{"compound": "Zn3O(SO4)2", "space_group": "P2_1/m, monoclinic", "system": "N incorporated on the O sublattice (N_O), on the 2e position, fractional coordinates 0.13, 0.25, 0.01", "method": "r2SCAN with HSE06 band edges", "classical electron capture barrier for charge state 0 [eV]": 1.54}